With rev-vdW-DF2, we obtain for the reaction N2H4* → 2 NH2* on Ru(0001) precovered with 0.6 cymene per nm² (1.59 nm² cell, cymene: p-cymene) (remark: this method missed its lab check on clean surfaces' barriers) a reaction barrier measured from the adsorbed reactant of 0.31 eV and a reverse reaction barrier with respect to separately adsorbed products of 2.10 eV.